Simulation summary

formula & functional & remark & result \\
\hline
Ni₅₈Zr₃₅Si₇ metallic glass & DFT-r2SCAN & a learned potential made the glass & harmonic heat capacity at 100 K 0.226 kJ/(kg K); harmonic heat capacity at 150 K 0.287 kJ/(kg K); harmonic heat capacity at 200 K 0.317 kJ/(kg K); harmonic heat capacity at 250 K 0.333 kJ/(kg K); harmonic heat capacity at room temperature 0.343 kJ/(kg K); harmonic heat capacity at 400 K 0.353 kJ/(kg K) \\
a-Si₀.₅₃Al₀.₄₇O₁.₂₄N₀.₃₅ & r²SCAN+rVV10 & a learned potential made the glass & harmonic heat capacity at 100 K 0.227 kJ/(kg K); harmonic heat capacity at 150 K 0.389 kJ/(kg K); harmonic heat capacity at 200 K 0.531 kJ/(kg K); harmonic heat capacity at 250 K 0.650 kJ/(kg K); harmonic heat capacity at room temperature 0.749 kJ/(kg K); harmonic heat capacity at 400 K 0.893 kJ/(kg K) \\
a-N₅₂Si₄₈ (2.982 g/cc) & r²SCAN+rVV10 & a learned potential made the glass & harmonic heat capacity at 100 K 0.165 kJ/(kg K); harmonic heat capacity at 150 K 0.320 kJ/(kg K); harmonic heat capacity at 200 K 0.465 kJ/(kg K); harmonic heat capacity at 250 K 0.590 kJ/(kg K); harmonic heat capacity at room temperature 0.695 kJ/(kg K); harmonic heat capacity at 400 K 0.848 kJ/(kg K) \\
a-Zr₆₅N₃₅ & DFT-r2SCAN & a learned potential made the glass; some cells are partly ordered & harmonic heat capacity at 100 K 0.174 kJ/(kg K); harmonic heat capacity at 150 K 0.241 kJ/(kg K); harmonic heat capacity at 200 K 0.284 kJ/(kg K); harmonic heat capacity at 250 K 0.312 kJ/(kg K); harmonic heat capacity at room temperature 0.331 kJ/(kg K); harmonic heat capacity at 400 K 0.354 kJ/(kg K) \\
a-Ge₃₂As₁₃Se₅₅ & r²SCAN+rVV10 & a learned potential made the glass & harmonic heat capacity at 100 K 0.221 kJ/(kg K); harmonic heat capacity at 150 K 0.267 kJ/(kg K); harmonic heat capacity at 200 K 0.289 kJ/(kg K); harmonic heat capacity at 250 K 0.302 kJ/(kg K); harmonic heat capacity at room temperature 0.309 kJ/(kg K); harmonic heat capacity at 400 K 0.316 kJ/(kg K) \\
amorphous 83.3SiO₂–12.5ZnO–4.2P₂O₅ (mol%) & r²SCAN+rVV10 & a learned potential made the glass; the cells have voids & harmonic heat capacity at 500 K 0.903 kJ/(kg K); harmonic heat capacity at 600 K 0.962 kJ/(kg K) \\
a-Al₀.₉₂Hf₀.₀₈O₀.₆₁₆N₀.₆₁₆ & r²SCAN+rVV10 & a learned potential made the glass & harmonic heat capacity at 500 K 0.808 kJ/(kg K); harmonic heat capacity at 600 K 0.851 kJ/(kg K) \\
amorphous 67.1SiO₂–22La₂O₃–11MgO (mol%) & r²SCAN+rVV10 & a learned potential made the glass & harmonic heat capacity at 500 K 0.602 kJ/(kg K); harmonic heat capacity at 600 K 0.631 kJ/(kg K) \\
a-Ge₈.₃₃Sb₃₃.₃₃Te₅₈.₃₃ & r²SCAN+rVV10 & a learned potential made the glass & harmonic heat capacity at 500 K 0.204 kJ/(kg K); harmonic heat capacity at 600 K 0.205 kJ/(kg K) \\
amorphous 51.5ZnO-19.8In₂O₃-28.7SnO₂ (mol%) & r²SCAN+rVV10 & a learned potential made the glass & harmonic heat capacity at 100 K 0.187 kJ/(kg K); harmonic heat capacity at 150 K 0.268 kJ/(kg K); harmonic heat capacity at 200 K 0.329 kJ/(kg K); harmonic heat capacity at 250 K 0.373 kJ/(kg K); harmonic heat capacity at room temperature 0.405 kJ/(kg K); harmonic heat capacity at 400 K 0.444 kJ/(kg K) \\
amorphous Ti82Al18 oxide & r²SCAN+rVV10 & a learned potential made the glass & harmonic heat capacity at 100 K 0.234 kJ/(kg K); harmonic heat capacity at 150 K 0.391 kJ/(kg K); harmonic heat capacity at 200 K 0.520 kJ/(kg K); harmonic heat capacity at 250 K 0.618 kJ/(kg K); harmonic heat capacity at room temperature 0.692 kJ/(kg K); harmonic heat capacity at 400 K 0.789 kJ/(kg K) \\
amorphous Ni52Si29Nb19 & DFT-r2SCAN & a learned potential made the glass & harmonic heat capacity at 500 K 0.425 kJ/(kg K); harmonic heat capacity at 600 K 0.430 kJ/(kg K) \\
a-Sb₂₅Ag₇Ge₇Se₆₁ & r²SCAN+rVV10 & a learned potential made the glass & harmonic heat capacity at 100 K 0.206 kJ/(kg K); harmonic heat capacity at 150 K 0.237 kJ/(kg K); harmonic heat capacity at 200 K 0.251 kJ/(kg K); harmonic heat capacity at 250 K 0.259 kJ/(kg K); harmonic heat capacity at room temperature 0.263 kJ/(kg K); harmonic heat capacity at 400 K 0.267 kJ/(kg K) \\
amorphous 50SnO₂-30SiO₂-20GeO₂ (mol%) & r²SCAN+rVV10 & a learned potential made the glass & harmonic heat capacity at 500 K 0.556 kJ/(kg K); harmonic heat capacity at 600 K 0.581 kJ/(kg K) \\
a-Ge₂₉Ga₁₄Se₄₀Te₁₇ & r²SCAN+rVV10 & a learned potential made the glass & harmonic heat capacity at 100 K 0.212 kJ/(kg K); harmonic heat capacity at 150 K 0.251 kJ/(kg K); harmonic heat capacity at 200 K 0.268 kJ/(kg K); harmonic heat capacity at 250 K 0.278 kJ/(kg K); harmonic heat capacity at room temperature 0.283 kJ/(kg K); harmonic heat capacity at 400 K 0.289 kJ/(kg K) \\
Zr₇₃Ta₂₀Fe₇ metallic glass & DFT-r2SCAN & a learned potential made the glass; some cells are partly ordered & harmonic heat capacity at 100 K 0.176 kJ/(kg K); harmonic heat capacity at 150 K 0.205 kJ/(kg K); harmonic heat capacity at 200 K 0.217 kJ/(kg K); harmonic heat capacity at 250 K 0.223 kJ/(kg K); harmonic heat capacity at room temperature 0.226 kJ/(kg K); harmonic heat capacity at 400 K 0.229 kJ/(kg K) \\